Crystal & Case & Theory & Remark & Result \\
\hline
beta-Si$_{3}$N$_{4}$ (0001) with 6.0 OH and 6.0 NH groups per nm² & (cyclopentadienyl)tris(dimethylamido)hafnium adsorbed, 1.50 nm² cell, gas at 10 Pa & transition-state theory on rev-vdW-DF2//r2SCAN+rVV10 & not checked against measurements; the slab has a lower form & common logarithm of the fraction of sites occupied by the intact molecule at equilibrium at 250 °C, disregarding reactions -10.4 \\
SiOCH, modeled as methylated amorphous SiO$_{2}$ with 2.8 Si-CH$_{3}$ and 1.4 OH per nm² & methanethiol adsorbed, 1.45 nm² cell, gas at 10 Pa & transition-state theory on r2SCAN+rVV10 & not checked against measurements; one patch of a glass that a learned potential made; the slab may have a lower form & common logarithm of the fraction of sites occupied by the intact molecule at equilibrium at 250 °C, disregarding reactions -6.8 \\
Ru(0001) (clean surface) & MoO2Cl2 adsorbed on a full inhibitor layer of pyridine (bound by pyridine → pyridine*; 2.5 per nm²), 1.57 nm² cell, gas at 10 Pa & transition-state theory on optB88-vdW//r2SCAN+rVV10 & not checked against measurements; the inhibitors move aside, over an unknown barrier; with estimated vibrations & common logarithm of the fraction of sites occupied by the intact molecule at equilibrium at 400 °C, disregarding reactions -0.2 \\
bare W(110) & MoO2Cl2 adsorbed on a full inhibitor layer of pyridine (bound by pyridine → C5H4N* + ½ H2; 4.7 per nm²), less one molecule per cell,, 1.48 nm² cell, gas at 10 Pa & transition-state theory on optB88-vdW//r2SCAN+rVV10 & not checked against measurements; it binds more strongly between the inhibitors; the adsorbed precursor has a lower state, perhaps behind a barrier; the inhibitors move aside, over an unknown barrier; with estimated vibrations & common logarithm of the fraction of sites occupied by the intact molecule at equilibrium at 400 °C, disregarding reactions -0.1 \\
a-Al$_{2}$O$_{3}$ with a surface OH coverage of 7.2 per nm² & MoF6 adsorbed on a full inhibitor layer of butylphosphonic acid (bound by BuPO3H2 + OH* → PC4H10O3* + H2O; 5.4 per nm²), 1.11 nm² cell, gas at 10 Pa & transition-state theory on rev-vdW-DF2//r2SCAN+rVV10 & not checked against measurements; one patch of a glass that a learned potential made; the reference layer relaxed to a lower form; the slab has a lower form; with estimated vibrations & common logarithm of the fraction of sites occupied by the intact molecule at equilibrium at 400 °C, disregarding reactions -10.0 \\
Mo(110) (clean surface) & 1-hexene adsorbed, 1.12 nm² cell, gas at 10 Pa & transition-state theory on r2SCAN+rVV10 & - & common logarithm of the fraction of sites occupied by the intact molecule at equilibrium at 250 °C, disregarding reactions 0.0 \\
a-HfO$_{2}$ with a surface OH coverage of 6.7 per nm² & HfCl4 adsorbed on a full inhibitor layer of acetic acid (bound by AcOH + OH* → C2H3O2* + H2O; 6.7 per nm²), less one molecule per cell,, 1.19 nm² cell, gas at 10 Pa & transition-state theory on optB88-vdW//r2SCAN+rVV10 & not checked against measurements; one patch of a glass that a learned potential made; with estimated vibrations & common logarithm of the fraction of sites occupied by the intact molecule at equilibrium at 250 °C, disregarding reactions 0.0 \\
Cu(110) (clean surface) & tetrakis(dimethylamido)hafnium adsorbed on a full inhibitor layer of butanethiol (bound by BuSH → C4H9S* + ½ H2; 5.6 per nm²), less one molecule per cell,, 1.08 nm² cell, gas at 10 Pa & transition-state theory on r2SCAN+rVV10 & not checked against measurements; with estimated vibrations & common logarithm of the fraction of sites occupied by the intact molecule at equilibrium at 250 °C, disregarding reactions -8.4 \\
hydroxylated ($\bar{1}$11) surface of monoclinic ZrO$_{2}$, with 4.5 bridging OH groups per nm² & H2O adsorbed on a full inhibitor layer of butanal (bound by butanal + H* → C4H9O*; 3.0 per nm²), 1.33 nm² cell, gas at 10 Pa & transition-state theory on ωB97M-V//r2SCAN+rVV10 & r2SCAN+rVV10 missed its lab check on layers' densities and losses & common logarithm of the fraction of sites occupied by the intact molecule at equilibrium at 250 °C, disregarding reactions -0.5 \\
bare TiN(100) surface & (1-ethyl-1,4-cyclohexadiene)(ethylbenzene)ruthenium adsorbed on a full inhibitor layer of butanal (bound by butanal → C4H7O* + ½ H2; 5.6 per nm²), less one molecule per cell,, 1.78 nm² cell, gas at 10 Pa & transition-state theory on r2SCAN+rVV10 & not checked against measurements; with estimated vibrations & common logarithm of the fraction of sites occupied by the intact molecule at equilibrium at 250 °C, disregarding reactions -8.8 \\